{"compound": "Zn4Si", "space_group": "I-42m", "method": "HSE06", "cell volume per atom [Å^3/atom]": 17.7}
{"compound": "Cu₂CdGeSe₃Te", "space_group": "Cm", "system": "+0.5% uniaxial strain along [010]", "method": "evGW@r2SCAN", "calculated direct band gap [eV]": 0.263}
{"compound": "Hf₂PdAg₃", "space_group": "P4mm", "method": "PBEsol", "DOS near EF (about ±0.2 eV) [states/eV per atom]": 0.471, "direction-averaged Drude plasma frequency [eV]": 3.210, "bare in-plane plasma frequency ωp,ab [eV]": 3.693, "ħω_p,c [eV]": 1.903, "bulk resistivity × MFP, directional mean [10⁻¹⁶ Ω m²]": 19.30, "basal-plane resistivity scaling figure of merit (ρ0λ) [10⁻¹⁶ Ω m²]": 14.12}
{"compound": "pyrite-type MgO₂", "system": "-4.5% biaxial strain in the (001) plane, other dimensions held", "method": "HISS", "remark": "without LO-TO splitting", "highest optical phonon frequency at Γ [cm-1]": 1102}